reduced-density amorphous InGaZnO$_4$ (ρ = 5.53 g cm⁻³), O atom (bonded to 2 Ga and 1 Zn; 2.85 Å from the defect) at interstitial H (charge +1; as a hydroxyl; nearest metals Zn at 2.4 Å, Ga at 2.7 Å, Zn at 2.8 Å, Ga at 2.8 Å and Zn at 2.9 Å) / LAK on r2SCAN geometries (remark: such values missed their lab check; a learned potential made the glass) / quadrupole coupling C_Q of ¹⁷O 5.35 MHz
bare hexagonal La2O3(0001), I atom (in H2ISi; bonded to Si, and to La of the surface) of reacted SiH2I2 (split into H2ISi (on La and O) and I (on La)), coverage 0.83 per nm² / HSE06 ΔSCF on r2SCAN+rVV10 geometries (remark: not checked against measurements; other products may be lower; a little less sure, as it converged slowly) / core-level I 3d5/2 binding-energy shift (relative to I bonded to Si in gaseous SiH2I2) -1.46 eV
Zn-on-Si substitutional defect near the amorphous SiO$_2$/amorphous InGaZnO$_4$ heterointerface, 5.3 Å into the amorphous SiO2 from interface 1, at a site bonded to 4 O / TASK (remark: one site in one model; shallow levels aren't counted) / stable charge with the Fermi level at the VBM of amorphous InGaZnO4 0.00 e / stable charge with the Fermi level at the CBM of amorphous InGaZnO4 -2 e
chlorine-terminated Si$_{0.5}$Ge$_{0.5}$ (100) in the 2×1 reconstruction with singly capped dimer atoms, one impact of a neutral 35 eV Ar atom, incident along the normal, aimed at a point 0.1 Å from the highest atom, which is Cl, on a line that passes 0.10 Å from Cl 2.0 Å above the top and 0.75 Å from Ge at the top, slab at 0 K, at the moment of the greatest force on the projectile / PBEsol on r2SCAN geometries (remark: not checked against measurements; one trajectory, not a mean) / potential energy (relative to the slab at rest and the projectile far away) 17.88 eV
monoclinic hafnium oxide (No. 14), Sr-Ti pair (Sr$_{Hf}$–Ti$_{Hf}$), charge -1, spin 1/2, about C1 symmetry, nucleus: O with 3 Hf at 2.05 to 2.12 Å, 2.68 Å from the atom with the most spin / HSE06 (remark: this charge is never the stable one; the sign means little, as η is near 1) / quadrupole coupling eQVzz/h of ¹⁷O 0.69 MHz / field-gradient asymmetry η 0.99
third transition state in the aqueous cleavage of the Ti-N bond of Ti(OH)3-NHTi(OH)3 (a cluster model of the oxidised surface of a nitride of Ti) by HO2⁻ (keeping its O-O bond), 3 further explicit waters, etchant at 1 mol/L, a path on which the metal first binds the new group; at this point: H transfer / B3LYP-D4/C-PCM / Ti-N distance (bond to the leaving group) 2.171 Å / magnitude of the imaginary frequency 683 cm-1
the aqueous cleavage of the Sn-O bond of Sn(OH)3-OSn(OH)3 (a cluster model of SnO2) by acetic acid, 3 further explicit waters, etchant at 1 mol/L, a path on which the metal first binds the new group / LC-ωPBE-D3(BJ)/SMD//B3LYP-D4 (remark: this method missed its lab check; includes the metal's uptake of water; the metal may hold too few waters; forms with a further bridge, which can be much lower, were left out) / Gibbs energy of the reactant complex relative to the separated reactants (25 °C) -78.9 kJ/mol / Gibbs energy of the first transition state relative to the separated reactants (Sn-O forms, 25 °C) -59.0 kJ/mol / Gibbs energy of the intermediate relative to the separated reactants (with the bond whole and a new group other than water on the metal, 25 °C) -104.9 kJ/mol / Gibbs energy of the second transition state relative to the separated reactants (Sn-O breaks and H transfer, 25 °C) -59.3 kJ/mol / Gibbs energy of the product complex relative to the separated reactants (25 °C) -89.8 kJ/mol
hafnium silicate (HfSiO$_4$) (No. 141), Si-Ti pair (Si$_{Hf}$–Ti$_{Hf}$), charge -1, spin 1/2, about Cs symmetry, nucleus: Ti with 7 O at 1.97 to 2.21 Å, part of the defect and with the most spin / PBEsol on HSE06 geometries (remark: transition-metal guests' couplings missed their lab check; much of the isotropic part may be the PAW potential's error; the orbital term is left out, and may be large) / isotropic ⁴⁷Ti hyperfine coupling a 35.9 MHz
hydroxylated m-ZrO$_2$(001) surface at a bridging OH coverage of 7.5 nm⁻², band of the antisymmetric Zr-O stretch of OH bonded to two Zr (2 modes per cell) at the reacting site after the step O-H* + MoO2Cl2 → O-MoO2Cl* + HCl, 1.1 nm² cell / r2SCAN+rVV10 (remark: such values missed their lab check in r2SCAN+rVV10; the product may have lower forms; less sure, as it couples to atoms that were held) / harmonic wavenumber of the band's lowest mode 518 cm-1 / harmonic wavenumber of the band's highest mode 545 cm-1
amorphous indium zinc oxide with an atomic In:Zn ratio of 1:1, Zn atom (bonded to 4 O; 3.99 Å from the defect) at an O vacancy (charge +2; the missing O was bonded to 4 In; nearest metals In at 2.6 Å, In at 2.7 Å, In at 2.7 Å, In at 2.8 Å and Zn at 3.4 Å) / r2SCAN (remark: not checked against measurements; a learned potential made the glass; includes a lasting rearrangement of the glass; without the cell's charged background, about 0.2 eV higher per unit of positive charge; with the core hole its sign may differ) / initial-state Zn 1s binding-energy shift (relative to its element's mean in the defect-free film) 0.15 eV / initial-state Zn 1s binding-energy shift (relative to the same atom without the defect) 0.00 eV
a-ZnSnO$_3$, reaction Sn-O + H2O → Sn-OH + H-O of one molecule with one Sn-O bond, at one 2.13 Å bond picked as typical, with the attacked Sn bonded to 6 O, and the leaving O to 1 Zn and 2 Sn at angles of 102° and 134° to the bond / r2SCAN+rVV10 (remark: this method missed its lab check on reaction energies; a learned potential made the glass; other bonds change too; the search is unsure in glasses with a metal; the molecule falls apart with no barrier; the attacked bond doesn't fully break) / free energy of reaction (each gas at 1 bar, 25 °C) 1.73 eV / free energy of reaction (each gas at 1 bar, 400 °C) 2.41 eV / free energy of reaction (each gas at 1 bar, 900 °C) 3.28 eV
hexagonal 4H-SiC(0001) with one OH per top-layer Si, ordered monolayer of the aminosilane C16H37NSi (O-H* + R-SiMe2(NMe2) → O-SiMe2R* + HNMe2, R = dodecyl), 2.44 molecules per nm², 1 per cell / optB88-vdW on rev-vdW-DF2 geometries (remark: not checked against measurements; on the hexagonally stacked one of this polytype's two terraces) / reaction energy per molecule (from the uncoated surface and the gas, negative if favourable) -1.41 eV
reaction SiH$_2$I$_2$* → SiH$_2$I* + I* on Si-terminated TaSi$_2$(10$\bar{1}$2) precovered with 6.5 I per nm², 1.53 nm² cell / harmonic transition-state theory on RPBE//rev-vdW-DF2 (remark: the surface itself rearranges; the layer rearranges into a higher form than its reference, and a lower one may exist; the barrier may be far too high, as the path may not begin at the reactant's lowest pose; the search may have missed a lower arrangement of the layer) / log10 of the backward rate constant in s⁻¹ (300 °C, per site at unit coverages) 7.7
amorphous gallium zinc oxide with an atomic Ga:Zn ratio of 1:2, Ga atom (bonded to 4 O; 3.05 Å from the defect) at an O vacancy (charge +2; the missing O was bonded to 1 Ga and 3 Zn; nearest metals Zn at 2.5 Å, Zn at 2.7 Å, Zn at 2.8 Å, Zn at 2.9 Å and Ga at 3.0 Å) / r2SCAN (remark: not checked against measurements; a learned potential made the glass; includes a lasting rearrangement of the glass; without the cell's charged background, about 0.2 eV higher per unit of positive charge; with the core hole its sign may differ) / initial-state Ga 1s binding-energy shift (relative to its element's mean in the defect-free film) 0.04 eV / initial-state Ga 1s binding-energy shift (relative to the same atom without the defect) -0.42 eV
α-cristobalite SiO2(101) with 4.9 single silanols per nm², gain peak (mostly the bend of NH bonded to N and Ru) in the infrared difference spectrum (after less before, reacting groups only, field normal to the surface, 20 cm-1 line width) of the step O-Ru(EtCp)* + N2H4 → O-Ru(NHNH2)* + EtCpH (earlier: Ru(EtCp)(dmpd) binds at O-H and loses dmpd as Hdmpd; dmpd = 2,4-dimethylpentadienyl), 1.6 nm² cell / r2SCAN+rVV10 (remark: such values missed their lab check in r2SCAN+rVV10; the product may have lower forms) / harmonic wavenumber 1401 cm-1
an extra Ir atom in amorphous SiO2 of low density, Fermi level at mid-gap / r2SCAN+rVV10 on r2SCAN geometries (remark: not checked against measurements; the glass is a bond-switching model) / most stable charge state 0.00 e
amorphous Ga-Zn oxide (Ga:Zn = 2:1), Ga atom (neighbours O at 1.79, 1.90, 1.90 and 1.94 Å; nearest metal Ga at 3.09 Å; 4.75 Å from the defect) at an O vacancy (charge +1; the missing O was bonded to 2 Ga and 1 Zn; nearest metals Ga at 1.7 Å, Ga at 1.7 Å, Zn at 2.1 Å, Zn at 3.6 Å and Zn at 3.8 Å) / LAK on r2SCAN geometries (remark: not checked against measurements; a learned potential made the glass; the isotropic part lacks core polarization; this form is never the stable one in HSE06) / isotropic ⁶⁹Ga hyperfine coupling 24.0 MHz / principal ⁶⁹Ga hyperfine value (smallest in size) 22.3 MHz / principal ⁶⁹Ga hyperfine value (middle in size) 22.5 MHz / principal ⁶⁹Ga hyperfine value (largest in size) 27.0 MHz
gaseous PCl2(NiPr2)⁻, doublet, anion of: dichloro(diisopropylamino)phosphine / ωB97X-D3(BJ) / Hirshfeld spin population on the diisopropylamido ligand 0.12
β-Si$_3$N$_4$(0001) slab with 6.0 NH$_2$ and 6.0 NH surface sites per nm², reaction N-H* + N-Ti(OiPr)3* → (N)2Ti(OiPr)2* + iPrOH (later ligand exchange; following N-H* + Ti(OiPr)4 → N-Ti(OiPr)3* + iPrOH; the grafted Ti is bonded to one NH of the surface), 1.50 nm² cell / r2SCAN+rVV10 (remark: charges from the smooth valence density) / Bader charge of the reacting N atom at the transition state -1.77 e / Bader charge of the reacting H atom at the transition state 0.64 e / Bader charge of the reacting Ti atom at the transition state 2.18 e / Bader charge of the reacting O atom at the transition state -1.24 e
F/Si(100)-(2×1) (two F per dimer, one on each atom), one impact of a neutral 50 eV Ar atom, incident along the normal, aimed at a point 0.1 Å from the middle of the widest gap between the top atoms, on a line that passes 1.89 Å from Si 1.2 Å below the top and 0.15 Å from Si 2.5 Å below the top, slab at 0 K, depths below the host's highest atom, negative above it / r2SCAN molecular dynamics (remark: the slab is thin for this impact; one trajectory, not a mean) / depth of the projectile (at 0.8 fs) -3.39 Å / depth of the projectile (at 5 fs) -2.74 Å / depth of the projectile (at 9.2 fs) -2.09 Å / depth of the projectile (at 13.4 fs) -1.44 Å / depth of the projectile (at 17.6 fs) -0.79 Å / depth of the projectile (at 21.8 fs) -0.14 Å
amorphous In-Ga oxide (In:Ga = 2:1), O atom (bonded to 4 In; to 4 In and 1 Ga without the defect; 3.59 Å from the defect) at interstitial H (charge +1; as a hydroxyl; nearest metals In at 2.5 Å, In at 2.5 Å, In at 2.6 Å, In at 2.9 Å and Ga at 3.0 Å) / LAK on r2SCAN geometries (remark: such values missed their lab check; a learned potential made the glass; the sign means little, as η is near 1) / quadrupole coupling C_Q of ¹⁷O 1.56 MHz
unsupported 4-cation-layer (100) slab cleaved from ferroelectric o-Hf$_{0.5}$Zr$_{0.5}$O$_2$ (Pca21), polar axis c, Hf and Zr in alternate planes, in-plane lattice relaxed, with areas as cut, bare, faces named by its polarization as cut / r2SCAN+rVV10 (remark: this method missed its lab check; the film left that phase as it relaxed, and what it became depends on the search) / change from the bulk in the spacing between cation layers 1 and 2 (counted from the polarization's positive face) -7.7 % / change from the bulk in the spacing between cation layers 2 and 3 (counted from the polarization's positive face) 9.6 % / change from the bulk in the spacing between cation layers 3 and 4 (counted from the polarization's positive face) -7.6 %
amorphous Ga$_2$O$_3$, Ga atom (neighbours O at 1.84, 1.89, 1.94, 2.00 and 2.05 Å; nearest metal Ga at 3.04 Å; 2.52 Å from the defect) at interstitial H (charge +1; as a hydroxyl; nearest metals Ga at 2.4 Å, Ga at 2.5 Å, Ga at 3.0 Å, Ga at 3.1 Å and Ga at 3.2 Å) / HSE06 ΔSCF on r2SCAN geometries (remark: not checked against measurements; a learned potential made the glass; without the cell's charged background, about 0.2 eV higher per unit of positive charge) / core-level Ga 2p binding-energy shift (relative to its element's mean in the defect-free film) 0.44 eV
In_As in the vicinity of the HfO$_2$/InAs(001) (In-terminated) interface, 5.0 Å into the InAs from interface 2, the lower cation-terminated (001) face of InAs against HfO2, at a site bonded to 4 In, Fermi level at the VBM of InAs, against tetragonal In and grey As / HSE06 (remark: one site in one model; includes a wider rearrangement of the stack; a hybrid's energy for a metal is a doubtful reference; not checked against measurements) / formation energy (charge +3) 2.60 eV
single W atom adsorbed on a pseudomorphic Pd bilayer on Cu(100) / r2SCAN+rVV10 (remark: not checked against measurements; a lower site may have been missed; the adatom is metastable, as it's lower once it enters or rearranges the surface; it may sink or react before it hops; the adatom is partly embedded, or the surface buckles under it; the added element's arrangement is assumed) / hopping diffusion barrier in the easiest direction 0.791 eV
a-InGaZnO (In:Ga:Zn = 3:2:1), Ga atom (bonded to 4 O; 2.66 Å from the defect) at interstitial H (charge -1; as a hydroxyl; nearest metals Zn at 2.4 Å, Ga at 2.4 Å, Ga at 2.5 Å, Ga at 2.7 Å and In at 2.9 Å) / HSE06 on r2SCAN geometries (remark: such values missed their lab check; a learned potential made the glass; metals trap two of the electrons, and in HSE06 such forms are almost never as stable as charge +1; includes a lasting rearrangement of the glass) / quadrupole coupling C_Q of ⁷¹Ga 20.5 MHz
gas-phase formation of WO$_2$(CH$_3$O)$_2$ and HCl from WO$_2$(CH$_3$O)Cl and CH$_3$OH by protonolysis / ωB97M-V//ωB97X-D3(BJ) (remark: this method missed its lab check on activation energies) / activation enthalpy at 298 K (from separated reactants, singlet path) 17.6 kJ/mol
Ge–Si bond cleavage in GeH$_2$(SiH$_3$)-SiH$_3$ (a cluster model of SiGe) by HF together with H$_3$O⁺ in aqueous solution, 3 further explicit waters, etchant at 1 mol/L, its parts already together, dissociative path / LC-ωPBE-D3(BJ)/SMD//B3LYP-D4 (remark: this method missed its lab check) / Gibbs energy of the reactant complex relative to the separated reactants (25 °C) 28.3 kJ/mol / Gibbs energy of the first transition state relative to the separated reactants (Ge-Si breaks and 2 H transfers, 25 °C) 190.8 kJ/mol / Gibbs energy of the intermediate relative to the separated reactants (with the bond broken and nothing in its place, 25 °C) 147.4 kJ/mol / Gibbs energy of the product complex relative to the separated reactants (25 °C) 21.5 kJ/mol
CuAl2 (I4/mcm), randomly placed Zn atoms on Al sites, 24.8 per 100 lattice sites, or 37% of the Al sites / PBEsol / shortest distance from Zn to the nearest Zn 2.62 Å / shortest distance from Zn to the nearest Cu 2.52 Å / shortest distance from Zn to the nearest Al 2.63 Å / shortest distance from Cu to the nearest Cu 2.33 Å / shortest distance from Cu to the nearest Al 2.50 Å / shortest distance from Al to the nearest Al 2.68 Å
rutile tin dioxide (No. 136), Fe atom occupying a Sn lattice site (Fe$_{Sn}$), net spin 3 μB at charge +1 and 4 μB at charge 0 / r2SCAN (remark: a lower electronic state was found; from an extrapolated curve; such barriers missed their lab check, and real ones can be far lower) / classical capture barrier from the configuration-coordinate curves (electron capture at charge +1) 0.07 eV
N$_2$TaTi (No. 141), Bi atom occupying a Ta lattice site (Bi$_{Ta}$), an ordered alloy / optB86b-vdW on r2SCAN geometries (remark: not checked against measurements) / solution energy (against bulk Bi and bulk Ta) 7.13 eV
AlH$_3$* + NiCl$_2$* → AlH$_3$Cl* + NiCl* on Ni$_2$Al$_3$(10$\bar{1}$1) (Al termination) / RPBE//rev-vdW-DF2 (remark: this method puts whole depositions too far uphill) / reaction energy (each species adsorbed separately) -0.19 eV